DFT results

Ge_3≡Ge• + H near the SiO2/Ge(001) interface, 0.7 Å into the Ge from interface 1 | HSE06 (remark: one site in one model; a lower structure may be missing; not checked against measurements) | defect binding energy (positive if binding is favorable) relative to H_i placed 7.0 Å inside the Ge, with the Fermi energy at the VBM of Ge: 2.02 eV | BE vs. interstitial H at depth 7.0 Å in Ge (EF at Ge midgap, positive = bound): 2.02 eV | E_bind w.r.t. interstitial H lying 7.0 Å into the Ge (εF = E_CBM of Ge, positive if exothermic): 1.40 eV